Calculated properties

| crystal | symmetry | system | theory | remark | magnetization M [Bohr magnetons per atom] |
|---|---|---|---|---|---|
| Zr$_{4}$CoAg$_{3}$ | P4/mmm | - | r2SCAN | - | 0.17 |
| Rh$_{4}$CoAl$_{5}$ | P4/mmm | - | HSE06 | - | 0.09 |
| Pd$_{2}$NiF$_{8}$ (100) surface | C2/m | 4.5 Å thick | SOGGA | not the ground state; doubtful | 0.12 |
| Sc$_{2}$Co$_{3}$Si (10$\bar{1}$0) surface | P6$_{3}$/mmc | 4.3 Å thick | HSE06 | - | 0.80 |